First-principles data

When PuPd2GeSi (space group I4mm) is calculated with DFT (r2SCAN), the shortest Ge–Si distance is 2.39 Å, the shortest Pd–Si distance is 2.44 Å and the shortest Pu–Ge distance is 3.19 Å. When NbWMoMn (space group F-43m, cubic) is calculated with DFT (r2SCAN), the shortest Nb–Mn distance is 2.69 Å, the shortest Nb–Mo distance is 2.69 Å and the shortest W–Mo distance is 2.69 Å. When Th5Os2Au2 (space group Cmce, orthorhombic) is calculated with DFT (r2SCAN), the shortest Th–Os distance is 2.92 Å and the shortest Th–Au distance is 3.13 Å. When AgMnS2 (space group P-1, triclinic) is calculated with DFT (r2SCAN), the shortest Mn–S distance is 2.36 Å and the shortest Ag–S distance is 2.43 Å. When HfRuP (space group Pnma, orthorhombic) is calculated with DFT (r2SCAN), the shortest Ru–P distance is 2.39 Å and the shortest Hf–P distance is 2.73 Å. When Y2CI2 (space group P-3m1, trigonal) is calculated with r2SCAN+rVV10, the shortest Y–C distance is 2.58 Å and the shortest Y–I distance is 3.10 Å. We ran DFT (r2SCAN) on Zr5Ga2Bi (space group I4/mcm) and found that its smallest gallium–gallium separation d_min is 2.82 Å, its shortest Zr–Ga distance is 2.82 Å and its shortest Zr–Bi distance is 3.05 Å. We ran DFT (r2SCAN) on Sc2Cr2C3 (space group C2/m, monoclinic) and found that its shortest Cr–C distance is 1.92 Å and its shortest Sc–C distance is 2.26 Å. When MnP2O7 (space group P21/c, monoclinic) is calculated with r2SCAN+U, the shortest P–O distance is 1.50 Å and the shortest Mn–O distance is 1.86 Å. We ran r2SCAN+rVV10 on Tl3BiS3 (space group P21/m, monoclinic) and found that its shortest Bi–S distance is 2.77 Å and its shortest Tl–S distance is 2.92 Å. We ran DFT (r2SCAN) on Zr6MnIn2 (space group P-62m, hexagonal) and found that its shortest Zr–Mn distance is 2.70 Å and its shortest Zr–In distance is 3.10 Å. When Na5H29I2O24 (space group P-1) is calculated with r2SCAN+rVV10, the shortest H–O distance is 0.97 Å, the shortest I–O distance is 1.79 Å and the shortest Na–O distance is 2.28 Å. When WCr5Ir6 (space group P2/m) is calculated with DFT (r2SCAN), the smallest chromium–chromium separation d_min is 2.60 Å, the shortest Cr–Ir distance is 2.65 Å and the shortest W–Ir distance is 2.66 Å. We ran DFT (r2SCAN) on Ba8PdAu2Zn (space group P2/m, monoclinic) and found that its shortest Ba–Pd distance is 3.17 Å, its shortest Ba–Au distance is 3.29 Å and its shortest Ba–Zn distance is 3.38 Å. We ran r2SCAN+rVV10 on C12H14ClN5O4 (space group P-1, triclinic) and found that its shortest H–N distance is 1.01 Å, its shortest C–H distance is 1.08 Å, its shortest C–O distance is 1.21 Å, its shortest C–N distance is 1.31 Å and its shortest C–Cl distance is 1.73 Å. We ran DFT (r2SCAN) on MgZn2Ga2 (space group I4/mmm, tetragonal) and found that its smallest gallium–gallium separation d_min is 2.43 Å, its shortest Zn–Ga distance is 2.54 Å and its shortest Mg–Ga distance is 3.03 Å.